Simulation summary

HfZrO4 (HZO) [Pc], Mg_Hf-La_Hf, polar orthorhombic phase, Hf and Zr in alternate (001) planes, charge 0, spin 1/2, about C1 symmetry, nucleus: O with 2 Zr at 2.09 to 2.10 Å, 1 O at 2.15 Å and 1 Hf at 2.58 Å, with the most spin
functional: DD-PBE0 on HSE06 geometries
remark: a lower, rearranged state exists
isotropic ¹⁷O hyperfine coupling a: -42.8 MHz
axial ¹⁷O hyperfine coupling b (A∥ = a + 2b): -94.3 MHz
quadrupole coupling eQVzz/h of ¹⁷O: -9.43 MHz
net spin on the atom (in its Voronoi cell): 0.595 electrons

gaseous InMe(hfac), name: (hexafluoroacetylacetonato)(methyl)indium
functional: binary-encounter-Bethe (BEB) theory on Hartree-Fock orbitals with an ωB97M-V threshold
remark: this method missed its lab check
peak total electron-impact ionization cross section: 21.3 Å²

amorphous In-Zn-O with In:Zn = 1:2, Zn atom (neighbours O at 1.98, 2.01 and 2.02 Å; H at 1.63 Å; nearest metal Zn at 2.68 Å; 1.63 Å from the defect) at an O vacancy holding one H (charge +1; as H on metal; the missing O was bonded to 3 Zn; nearest metals Zn at 1.7 Å, Zn at 1.8 Å, Zn at 2.7 Å, Zn at 2.9 Å and Zn at 3.2 Å)
functional: r²SCAN ΔSCF
remark: not checked against measurements; a learned potential made the glass; without the cell's charged background, about 0.2 eV higher per unit of positive charge
core-level Zn 2p binding-energy shift (relative to its element's mean in the defect-free film): 0.71 eV

rs-AlN doped with 2.08 cation% Ca and 2.08 anion% O, stress-free, one quasi-random Al47CaN47O cell
functional: PBEsol
remark: the same calculation in r2SCAN+rVV10 missed its lab check
energy relative to the wurtzite phase: 217.8 meV per formula unit

amorphous In-Ga oxide (In:Ga = 3:1), In atom (bonded to 6 O; 2.53 Å from the defect) at an O vacancy (charge +2; the missing O was bonded to 2 In and 1 Ga; nearest metals Ga at 2.3 Å, In at 2.5 Å, In at 2.5 Å, Ga at 2.6 Å and In at 2.9 Å)
functional: HSE06 on r²SCAN geometries
remark: such values missed their lab check, which had only other elements; a learned potential made the glass
quadrupole coupling C_Q of ¹¹⁵In: -291 MHz

hexagonal Co (cobalt) [P6_3/mmc], step edge parallel to [0001] between (10-10) terraces, unreconstructed, terrace ending in a close pair of planes, one layer high, from the vicinal (3-1-20) surface with terraces 6.1 Å wide, second lowest-energy edge termination in PBEsol, whose least coordinated atom is Co with 5 neighbours, for the Co atom with 8 neighbours within 2.92 Å
functional: PBEsol
outward displacement from the bulk site (normal to the vicinal surface): -0.10 Å
mean change in its bond lengths from the bulk: -1.5 %
centre of its occupied d states (relative to the Fermi level): -2.11 eV
atomic magnetic moment: 1.80 μB

P diffusion along the (21-31) twin boundary in hcp Ru
functional: RPBE
remark: the same calculation in r2SCAN missed its lab check
activation energy including any defect formation (along [-12-1-3]): 1.38 eV
activation energy including any defect formation (in the plane, perpendicular to [-12-1-3]): 2.04 eV

SiO2 (α-cristobalite) (101) with 2.4 (CH3)3SiO– and 2.4 OH per nm², one impact of a neutral 50 eV Ar atom, incident along the normal, on a line that passes 1.79 Å from H 0.4 Å above the top and 1.19 Å from H 0.1 Å below the top, slab at 0 K
functional: r²SCAN molecular dynamics
remark: the slab is thin for this impact; one trajectory, not a mean
greatest depth of the Ar (below the host's highest atom, negative above it): 5.52 Å

GaN (gallium(III) nitride), Ga_i-Ca_Ga, in its lowest form at each charge
functional: HSE06
remark: not checked against measurements
transition level above valence band (+2/0): 3.07 eV
pressure coefficient of the transition level's height above the valence band (+2/0): 27 meV/GPa
pressure coefficient of the transition level's depth below the conduction band (+2/0): 12 meV/GPa

hydroxylated β-Ga2O3(010), with 5.8 terminal OH and 5.8 bridging OH per nm², reaction O-SnI3* + H2O → O-SnI2(OH)* + HI (co-reactant's ligand exchange; following O-H* + SnI4 → O-SnI3* + HI; the grafted Sn is bonded to one O and two OH of the surface), 1.37 nm² cell
functional: ωB97M-V//r²SCAN+rVV10
remark: r2SCAN+rVV10 missed its lab check on barriers; a higher saddle may lie on the way; the barrier may be largely the molecule's release from another site; the saddle covers only part of the step
activation barrier (from the adsorbed state): 1.32 eV
transition-state energy (relative to the separated reactants): 0.44 eV
overall barrier (largest rise from any state to a later one, desorption included): 1.56 eV

amorphous In-Ga-Zn oxide (In:Ga:Zn = 3:1:1), O atom (bonded to 3 In; to 4 In without the defect; 2.44 Å from the defect) at an O vacancy with one H 2.8 Å away (charge -1; as H on metal; the missing O was bonded to 3 In and 1 Ga; the metals nearest to the vacant site are Ga at 1.4 Å, In at 2.0 Å, In at 2.5 Å, In at 3.6 Å and Ga at 3.9 Å)
functional: LAK on r²SCAN geometries
remark: such values missed their lab check; a learned potential made the glass; metals trap two of the electrons, and in HSE06 such forms are almost never as stable as charge +1
quadrupole coupling C_Q of ¹⁷O: 1.87 MHz

A-lanthana, V_O-Al_La, charge 0, on the O site with 4 La at 2.37 to 2.45 Å
functional: r2SCAN
Bader charge of O (one atom 2.2 Å from the defect's centre): -1.51 e
Bader charge of O (mean over 2 atoms 2.6 Å from the defect's centre): -1.53 e
Bader charge of La (one atom 2.8 Å from the defect's centre): 2.00 e
Bader charge of La (mean over 2 atoms 3.1 Å from the defect's centre): 2.02 e
Bader charge of O (mean over 4 atoms 3.3 Å from the defect's centre): -1.40 e
Bader charge of O (one atom 3.8 Å from the defect's centre): -1.44 e

the reaction MoCp2Cl2(g) + 5 O2(g) → Mo(s) + Cl2(g) + 10 CO(g) + 5 H2(g)
functional: RPBE//rev-vdW-DF2
remark: this method missed its lab check, putting depositions too far uphill
electronic reaction energy: -7.17 eV
reaction free energy with each gas at 1 bar (200 °C): -15.69 eV
reaction free energy with each gas at 1 bar (300 °C): -17.18 eV
reaction free energy with each gas at 1 bar (400 °C): -18.67 eV

Cu [Fm-3m], cleavage through a sheet of La on Cu sites in the (100) plane, 3.92 La per nm² or 1 per 4 primitive cells of the plane, neutral cell, cut between atomic planes 1.79 Å apart
functional: RPBE on rescaled r²SCAN geometries
remark: the same calculation in r2SCAN missed its lab check
change in the relaxed work of separation per La atom (its segregation energy from the crystal to the new surface, negative if it embrittles): -2.62 eV
relative change in the relaxed work of separation (from the pure crystal's): -62.6 %

surface reaction Hf(CH3)2(a) → Hf(CH2)(CH3)(a) + H(a) on the Si termination of HfSi(210) (unit cell axes b < c < a)
functional: harmonic transition-state theory on optB88-vdW//rev-vdW-DF2
remark: the same calculation in rev-vdW-DF2 missed its lab check on barriers
log10 of the forward rate constant in s⁻¹ (200 °C): 2.9
log10 of the forward rate constant in s⁻¹ (300 °C): 4.7
log10 of the forward rate constant in s⁻¹ (400 °C): 5.9
log10 of the backward rate constant in s⁻¹ (300 °C, per site at unit coverages): 8.0

gaseous RuOBr2, name: dibromooxoruthenium
functional: binary-encounter-Bethe (BEB) theory on G0W0 levels//ωB97X-D3(BJ)
remark: not checked against measurements; a ground state's spin is unsure
total electron-impact ionization cross section at 70 eV: 14.9 Å²
total electron-impact ionization cross section at 100 eV: 14.4 Å²
total electron-impact ionization cross section at 200 eV: 11.3 Å²
total electron-impact ionization cross section at 500 eV: 6.66 Å²
total electron-impact ionization cross section at 1000 eV: 4.04 Å²

SrSnO3 (perovskite), (111) film at 0% biaxial strain, space group Pnma, pseudocubic axes a ≤ b ≤ c
functional: PBEsol
remark: the same calculation in r2SCAN+rVV10 missed its lab check; r2SCAN+rVV10 missed a lab check of how strain shifts anatase's soft mode
soft-mode share of the ionic permittivity along b: 0.22
soft-mode share of the ionic permittivity along c: 0.22

sublimation 1/2 Ti2(C11H17)2F6(s) → TiC11F3H17(g) (C11H17 has SMILES CCc1c(C)c(C)[c-](C)c1C), molecular crystal, space group P21/c, 8 formula units per primitive cell
functional: r²SCAN+rVV10//rev-vdW-DF2
remark: the same calculation in rev-vdW-DF2 missed its lab check on differences between like compounds
static sublimation energy (no vibrations): 125.1 kJ/mol
sublimation enthalpy at 298 K (estimated as the static energy minus 2RT): 120.1 kJ/mol

β-Si3N4(10-10) with 4.5 NH2 and 4.5 NH per nm², Al atom (bonded to 2 C and Cl, and to N of the surface) of intact adsorbed AlMe2Cl, coverage 0.76 per nm²
functional: r²SCAN ΔSCF on r²SCAN+rVV10 geometries
remark: its lab check passed, but had no case like this; its calibration, in a metal, may not carry over
core-level Al 2p3/2 binding energy (from the vacuum level of the adsorbate-free surface, calibrated to one measured line): 77.63 eV

orthorhombic PbZrO3 (PZO) [Pbam], B_Zr, with the pure elements as reservoirs
functional: HSE06
remark: a hybrid suits this metal reservoir poorly; not checked against measurements
formation energy with Fermi level in mid gap: 4.73 eV
most stable charge with Fermi level in mid gap: -1 e
formation energy with Fermi level at valence band top (charge +1): 5.34 eV
formation energy with Fermi level at valence band top (charge -1): 6.70 eV

(-111)-oriented monoclinic ZrO2 after surface hydroxylation (4.5 × 10¹⁴ OH/cm² in bridging sites), O atom (bonded to C; accepting an H bond from O; one of 5 alike) of intact adsorbed dicobalt hexacarbonyl tert-butylacetylene, coverage 0.75 per nm²
functional: r²SCAN ΔSCF on r²SCAN+rVV10 geometries
remark: not checked against measurements; at best metastable, as a reacted form is lower; less sure, as electrons probably drifted into a level that the hole pulls down
core-level O 1s binding-energy shift (relative to O bonded to C in gaseous CCTBA): -0.67 eV
final-state (screening) part of the O 1s shift (relative to O bonded to C in gaseous CCTBA): -0.93 eV

atomic nitrogen occupying a subsurface interstice of nickel/silicon-terminated NiSi(010), axes b < a < c, the most weakly bound atom of an adsorbed layer of 10.4 N atoms/nm² (6 per cell), with the others left on the surface, most stable site up to 2.15 Å deep
functional: rev-vdW-DF2
remark: this method missed its lab check on pure metals; a host atom moved far off its site; metastable, as a structure with a displaced host atom lies lower
energy relative to N on the surface: 0.65 eV

BN [F-43m], C on B's site next to C on N's site, charge +1, spin 1/2, about Cs symmetry, nucleus: C with 1 C at 1.50 Å and 3 N at 1.51 to 1.52 Å, part of the defect, 1.5 Å from the atom with the most spin
functional: HSE06
principal ¹³C hyperfine value (smallest in size): -15.2 MHz
principal ¹³C hyperfine value (middle in size): -17.3 MHz
principal ¹³C hyperfine value (largest in size): -17.4 MHz
core-polarization part of the isotropic ¹³C hyperfine coupling: 1.81 MHz

silicon nitride wet-etch step in which aqueous H3O⁺ breaks the Si-N bond of the model cluster SiF3-NHSiH3 by acid hydrolysis, 1 further explicit water, etchant at 1 mol/L, associative path
functional: DLPNO-CCSD(T)/CBS//B3LYP-D4 plus ωB97M-V/SMD solvation
remark: this method missed its lab check; with so few waters the separated reactants lie too high, so the etchant seems too reactive
Gibbs energy of the product complex relative to the separated reactants (25 °C): -48.9 kJ/mol